DFT results

a-HfO2 (6.7 OH/nm²), reaction Mo(PhEt)2 → Mo(PhEt)* + PhEt (Mo(PhEt)2 = bis(ethylbenzene)molybdenum), 1.19 nm² cell by rev-vdW-DF2//r²SCAN+rVV10 (remark: r2SCAN+rVV10 missed its lab check on barriers; a lower path may exist; an approximate top, which may be no true saddle; crowded by its periodic images; its electronic state is in doubt; one patch of a glass that a learned potential made; the saddle covers only part of the step) → activation barrier (from the adsorbed state) 2.25 eV, transition-state energy (relative to the separated reactants) 1.09 eV